DFT results

r2SCAN+U predicts that Mn(SO$_4$)(OH) (space group #15) has a computed energy band gap of 1.72 eV.

r2SCAN+U predicts that Ba$_8$Y$_4$CuW$_3$O$_{24}$ (space group #139) has an energy gain ΔE of the lowest spin order identified, collinear or noncollinear, vs. the candidate's own order of 0.0 meV per magnetic atom, a non-collinear energy gain ΔE at fixed cell and atomic positions of 0.0 meV per magnetic atom, a noncollinear (NCL) energy gain ΔE vs. the lowest collinear (CL) state of 0.0 meV per magnetic atom, a stabilisation energy of non-coplanar magnetic order with respect to the lowest-energy planar or collinear order of 0.0 meV per magnetic atom, an energy gain of the most stable spin configuration, collinear or otherwise, over ferromagnetic alignment of 8 meV per magnetic atom and a magnetization allowing for noncollinear spins of 0.00 T.